Computed values

| compound | case | theory | remark | log10 of the equilibrium site occupancy (fraction of sites) by the intact molecule at 250 °C, neglecting reactions |
|---|---|---|---|---|
| amorphous SiO₂ with 4.1 OH/nm² | (cyclopentadienyl)tris(dimethylamido)hafnium adsorbed on a full inhibitor layer of pivalic acid (bound by tBuCOOH + OH* → C5H9O2* + H2O; 2.8 per nm²), less one molecule per cell,, 1.45 nm² cell, gas at 10 Pa | transition-state theory on rev-vdW-DF2//r2SCAN+rVV10 | not checked against measurements; one patch of a glass that a learned potential made; the slab has a lower form; with estimated vibrations | -7.3 |